Calculated properties

Q: What does HSE06@PBE give for In2GeSiO7 (Cm)?
A: The calculated maximum bandgap in the neighbourhood of the Fermi energy is 3.944 eV and the calculated electronic gap between occupied and empty levels is 3.944 eV.

Task: estimate the GGA-PBE result for F substituting for O in CdO (Fm-3m) (1 in 16).
Answer: density of states within about 0.4 eV of the Fermi energy 0.037 states/eV per atom